Calculated properties

| Crystal | Space group | Theory | Result |
|---|---|---|---|
| NaMgAs | P4/nmm | r2SCAN meta-GGA | avg. Bader charge (Na) 0.83 e; avg. Bader charge (Mg) 1.58 e; avg. Bader charge (As) -2.41 e |
| Ba3Ge2Pd4 | C2/m, #12 | r2SCAN meta-GGA | avg. Bader charge (Ba) 1.21 e; avg. Bader charge (Pd) -0.72 e; avg. Bader charge (Ge) -0.36 e |
| NaMg2(SO3)2(OH)·H2O | P-1, #2 | r²SCAN+rVV10 | avg. Bader charge (Na) 0.90 e; avg. Bader charge (Mg) 1.77 e; avg. Bader charge (H) 0.62 e; avg. Bader charge (S) 2.62 e; avg. Bader charge (O) -1.44 e |
| ZnIn2Se4 (zinc indium selenide) | I-4, #82 | r²SCAN+rVV10 | avg. Bader charge (Zn) 0.80 e; avg. Bader charge (In) 1.12 e; avg. Bader charge (Se) -0.76 e |
| InMnNiPt | F-43m, #216 | r2SCAN meta-GGA | avg. Bader charge (Mn) 0.85 e; avg. Bader charge (Ni) -0.21 e; avg. Bader charge (Pt) -1.30 e; avg. Bader charge (In) 0.65 e |
| Hf3MgN6Sc2 | C2/m, #12 | r2SCAN meta-GGA | avg. Bader charge (Mg) 1.72 e; avg. Bader charge (Sc) 1.79 e; avg. Bader charge (Hf) 2.21 e; avg. Bader charge (N) -1.99 e |
| RhY2Zn3 | Cm, #8 | r2SCAN meta-GGA | avg. Bader charge (Y) 1.63 e; avg. Bader charge (Rh) -1.53 e; avg. Bader charge (Zn) -0.57 e |
| Ba5O6Y | C2/m, #12 | r2SCAN meta-GGA | avg. Bader charge (Ba) 1.36 e; avg. Bader charge (Y) 2.14 e; avg. Bader charge (O) -1.49 e |
| Rb2KRhF6 | Fm-3m | r2SCAN meta-GGA | avg. Bader charge (Rb) 0.92 e; avg. Bader charge (K) 0.89 e; avg. Bader charge (Rh) 1.65 e; avg. Bader charge (F) -0.73 e |
| Li5O4Tl | P42/nmc, #137 | r2SCAN meta-GGA | avg. Bader charge (Li) 0.88 e; avg. Bader charge (Tl) 1.38 e; avg. Bader charge (O) -1.45 e |
| CsLaO12P4 | P21, #4 | r2SCAN meta-GGA | avg. Bader charge (Cs) 0.93 e; avg. Bader charge (La) 2.39 e; avg. Bader charge (P) 3.87 e; avg. Bader charge (O) -1.57 e |
| F2OSn2 | C2/m, #12 | r²SCAN+rVV10 | avg. Bader charge (Sn) 1.48 e; avg. Bader charge (O) -1.31 e; avg. Bader charge (F) -0.82 e |